Simulation summary

Calculations on hexagonal KNa2Cu3Te3 in P-6m2, no. 187 with DFT-r2SCAN yield a theoretical density of 4.78 g/cm^3, a signed distance to the hull of all other phases (positive above) of 22 meV/atom and an atomization energy per atom of 3.02 eV atom⁻¹. With r²SCAN+U, we obtain for monoclinic CoSbO4 in P2_1/c, no. 14 a theoretical density of 6.25 g/cm^3. Experimentally, Tl2PtCl6 (Fm-3m) has a density of 5.76 g/cm³ (290 K). Calculations on cubic thallium hexachloroplatinate in Fm-3m, no. 225 with r²SCAN+rVV10 yield a theoretical density of 5.95 g/cm^3, a signed distance to the hull of all other phases (positive above) of -126 meV/atom and an atomization energy per atom of 3.12 eV atom⁻¹. Calculations on ThCr2Si2-type LaCo2Si2 in I4/mmm, no. 139 with DFT-r2SCAN yield a theoretical density of 6.48 g/cm^3, an atomization energy per atom of 5.19 eV atom⁻¹ and an electronic DOS g(EF) of 0.531 per eV per atom. With DFT-r2SCAN, we obtain for hexagonal NiMnS2 in P6_3mc, no. 186 a theoretical density of 4.78 g/cm^3, a signed distance to the hull of all other phases (positive above) of 27 meV/atom and an atomization energy per atom of 4.22 eV atom⁻¹. Calculations on tetragonal PbMn19O20 in I4/m, no. 87 with r²SCAN+U yield a theoretical density of 5.75 g/cm^3 and a signed distance to the hull of all other phases (positive above) of 48 meV/atom. With DFT-r2SCAN, we obtain for orthorhombic HfCo2PH in Cmcm, no. 63 a theoretical density of 10.27 g/cm^3, an atomization energy per atom of 4.95 eV atom⁻¹ and an electronic DOS g(EF) of 0.35 per eV per atom. Calculations on LiTaIrIn in F-43m with DFT-PBE yield a theoretical density of 12.80 g/cm^3 and an atomization energy per atom of 5.25 eV atom⁻¹. Calculations on hexagonal magnesium tellurite in P6_3mc, no. 186 with DFT-PBE yield a theoretical density of 4.32 g/cm^3, a signed distance to the hull of all other phases (positive above) of 25 meV/atom and an atomization energy per atom of 4.37 eV atom⁻¹. Calculations on trigonal KMnVO4 in P321, no. 150 with r²SCAN+U yield a theoretical density of 3.04 g/cm^3 and a signed distance to the hull of all other phases (positive above) of -11 meV/atom. Calculations on monoclinic Na2AgSbBr6 in C2/m, no. 12 with r²SCAN+rVV10 yield a theoretical density of 4.35 g/cm^3, a signed distance to the hull of all other phases (positive above) of 16 meV/atom and an atomization energy per atom of 2.77 eV atom⁻¹. With DFT-r2SCAN, we obtain for tetragonal FePd2Cu in I4/mmm, no. 139 a theoretical density of 10.22 g/cm^3, a signed distance to the hull of all other phases (positive above) of -19 meV/atom, an atomization energy per atom of 4.36 eV atom⁻¹ and an electronic DOS g(EF) of 0.40 per eV per atom. With DFT-r2SCAN, we obtain for orthorhombic Mg2Ag in Imma, no. 74 a theoretical density of 4.46 g/cm^3, a signed distance to the hull of all other phases (positive above) of 33 meV/atom, an atomization energy per atom of 2.22 eV atom⁻¹ and an electronic DOS g(EF) of 0.27 per eV per atom. Calculations on Li2(H2PO4)2·H2O in P1 with r²SCAN+D4 yield a theoretical density of 2.03 g/cm^3 and a signed distance to the hull of all other phases (positive above) of 42 meV/atom. In the lab, CrO2 (P42/mnm) shows a density of 4.9 g/cm³ and a cohesive energy of 5.16 eV per atom. Calculations on CrO2 in Pnma with DFT-r2SCAN yield a theoretical density of 4.50 g/cm^3, a signed distance to the hull of all other phases (positive above) of 71 meV/atom, an atomization energy per atom of 5.17 eV atom⁻¹ and an electronic DOS g(EF) of 0.19 per eV per atom. With DFT-PBE, we obtain for rhombohedral HfMnH7 in R3m, no. 160 a theoretical density of 6.41 g/cm^3, a signed distance to the hull of all other phases (positive above) of 9 meV/atom and an atomization energy per atom of 3.07 eV atom⁻¹. Calculations on Ce2Co2In in P4/mbm (no spin) with DFT-r2SCAN yield a theoretical density of 8.79 g/cm^3, an atomization energy per atom of 4.15 eV atom⁻¹ and an electronic DOS g(EF) of 1.14 per eV per atom. Calculations on orthorhombic NiFeOF3 in Pmn2_1, no. 31 with r²SCAN+rVV10 yield a theoretical density of 4.80 g/cm^3, a signed distance to the hull of all other phases (positive above) of 0 meV/atom and an atomization energy per atom of 4.77 eV atom⁻¹. Calculations on rhombohedral LiCoTiNbO6 in R3, no. 146 with r²SCAN+U yield a theoretical density of 4.80 g/cm^3 and a signed distance to the hull of all other phases (positive above) of 24 meV/atom. With DFT-r2SCAN, we obtain for Mn2Se3 in R-3m a theoretical density of 5.34 g/cm^3, a signed distance to the hull of all other phases (positive above) of 37 meV/atom, an atomization energy per atom of 3.55 eV atom⁻¹ and an electronic DOS g(EF) of 0.22 per eV per atom. Calculations on cubic CaMn4Fe3O12 in Im-3, no. 204 with r²SCAN+U yield a theoretical density of 5.18 g/cm^3, a signed distance to the hull of all other phases (positive above) of 128 meV/atom and an electronic DOS g(EF) of 0.14 per eV per atom. With DFT-r2SCAN, we obtain for monoclinic sodium orthotantalate in P2/c, no. 13 a theoretical density of 5.42 g/cm^3, a signed distance to the hull of all other phases (positive above) of -95 meV/atom and an atomization energy per atom of 5.33 eV atom⁻¹. With DFT-r2SCAN, we obtain for rhombohedral NaOsO3 in R-3c, no. 167 a theoretical density of 7.95 g/cm^3, a signed distance to the hull of all other phases (positive above) of 6 meV/atom and an atomization energy per atom of 4.98 eV atom⁻¹. With DFT-PBE, we obtain for orthorhombic Sr2CrO3 in Immm, no. 71 a theoretical density of 5.07 g/cm^3, a signed distance to the hull of all other phases (positive above) of 31 meV/atom and an atomization energy per atom of 5.15 eV atom⁻¹. With DFT-PBE, we obtain for orthorhombic EuAu2In in Cmcm, no. 63 a theoretical density of 11.38 g/cm^3, a signed distance to the hull of all other phases (positive above) of 18 meV/atom, an atomization energy per atom of 3.20 eV atom⁻¹ and an electronic DOS g(EF) of 0.73 per eV per atom. Experimentally, CsLaCdTe3 (Cmcm) has a density of 5.404 g/cm³ (orthorhombic, calculated from X-ray cell). Calculations on orthorhombic CsLaCdTe3 in Cmcm, no. 63 with DFT-r2SCAN yield a theoretical density of 5.18 g/cm^3 and a signed distance to the hull of all other phases (positive above) of -21 meV/atom. When NaNbO3 (lueshite, Pbcm) is measured, the density is 4.44 g/cm³. Calculations on hexagonal sodium niobate in P6_3/m, no. 176 with DFT-r2SCAN yield a theoretical density of 4.06 g/cm^3 and an atomization energy per atom of 5.89 eV atom⁻¹. Calculations on rhombohedral RbPS3 in R3m, no. 160 with DFT-r2SCAN yield a theoretical density of 2.28 g/cm^3, a signed distance to the hull of all other phases (positive above) of 53 meV/atom and an atomization energy per atom of 3.36 eV atom⁻¹. As measured, CsCu2I3 (Cmcm) has a density of 5.01 g/cm³ (single crystal). Calculations on orthorhombic CsCu2I3 in Cmcm, no. 63 with DFT-r2SCAN yield a theoretical density of 4.84 g/cm^3, a signed distance to the hull of all other phases (positive above) of 9 meV/atom and an atomization energy per atom of 2.78 eV atom⁻¹. With DFT-PBE, we obtain for orthorhombic La5Zn14 in Cmmm, no. 65 a theoretical density of 6.44 g/cm^3, a signed distance to the hull of all other phases (positive above) of 23 meV/atom, an atomization energy per atom of 2.26 eV atom⁻¹ and an electronic DOS g(EF) of 1.05 per eV per atom. With r²SCAN+U, we obtain for triclinic Ca3Co5O10 in P-1, no. 2 a theoretical density of 4.91 g/cm^3 and a signed distance to the hull of all other phases (positive above) of 55 meV/atom. With r²SCAN+rVV10, we obtain for rhombohedral Rb2NaAu3Bi2 in R3m, no. 160 a theoretical density of 8.26 g/cm^3 and an atomization energy per atom of 2.77 eV atom⁻¹.